Ba5Ga5Sn (P-6m2), +1.2% biaxial strain in the (0001) plane by HSE06 => computed band gap 0.00 eV